Calculated properties

(CoxIr1−x)2Al9 (x = 0.25) (P21/c), random-alloy phase | r²SCAN | formation energy -0.48 eV per atom
ZrxRu1−xO2 (x = 0.875) (P21/c), random-alloy phase | HSE06 | theoretical band gap 2.21 eV
triclinic ZnBaP2O7 (P-1), Zn self-interstitial (Zn_i) | r2SCAN with HSE06 band edges (remark: further charges may be stable) | zero phonon line (hole capture at charge 0) 3.77 eV | relaxation energy (hole capture at charge 0) 1.35 eV | mean phonon energy (hole capture at charge 0) 60 meV | lower bound on the Huang Rhys factor (hole capture at charge 0) 22.7 | classical barrier to nonradiative capture (hole capture at charge 0) 1.09 eV | emission peak if radiative (hole capture at charge 0) 2.42 eV
(100) tetragonal MnScAsO surface (P4/nmm), MnScAsO termination above MnScAsO | r²SCAN | surface energy 1.10 J/m²